First-principles data

1. Re$_{13}$Fe$_{3}$ (space group Amm2, orthorhombic), fixed Mn$_{13}$Fe$_{3}$ cell: DFT (PBEsol) (remark: doubtful) DOS within ~0.4 eV of E$_{F}$ 0.739 states/eV per atom